Computed values

freestanding (111)-oriented cubic Fm-3m ZrO2 thin film with a thickness of 4 cation layers, no adsorbates, symmetry imposed by r²SCAN+rVV10 (remark: this method missed its lab check; keeps its phase only while its symmetry is held) -> interlayer relaxation between cation layers 1 and 2 relative to the bulk (numbered from the surface, averaged over both faces) -1.6 %, interlayer relaxation between cation layers 2 and 3 relative to the bulk (numbered from the surface, averaged over both faces) 0.7 %
a free-standing (111) film of 5 cation layers cut from cubic P-43m HfO2, with 2 × (O replaced by NH) on each face per 44 Å² cell by r²SCAN+rVV10 (remark: not checked against measurements; the film left that phase as it relaxed, and what it became depends on the search; sensitive to the arrangement of H) -> percentage change from bulk in the separation of cation layers 1 and 2 (labelled from the surface whose vacuum level is higher) -0.2 %, percentage change from bulk in the separation of cation layers 2 and 3 (labelled from the surface whose vacuum level is higher) 1.9 %, percentage change from bulk in the separation of cation layers 3 and 4 (labelled from the surface whose vacuum level is higher) 1.6 %, percentage change from bulk in the separation of cation layers 4 and 5 (labelled from the surface whose vacuum level is higher) 1.5 %
free-standing (001) slab of tetragonal (P42/nmc) Hf0.5Zr0.5O2 with 6 cation layers, pristine surface, alternating planes of hafnium and zirconium, indexed using lattice parameters 3.6, 3.6 and 5.2 Å by r²SCAN+rVV10 (remark: this method missed its lab check) -> interlayer relaxation between cation layers 1 and 2 relative to the bulk (numbered from the surface, averaged over both faces) 1.9 %, interlayer relaxation between cation layers 2 and 3 relative to the bulk (numbered from the surface, averaged over both faces) 0.9 %, interlayer relaxation between cation layers 3 and 4 relative to the bulk (numbered from the surface, averaged over both faces) 0.6 %